DFT results

## KSbI4 (space group C2/m), -0.75% biaxial strain in the (100) plane
DFT (LDA) results
calculated smallest direct gap: 1.531 eV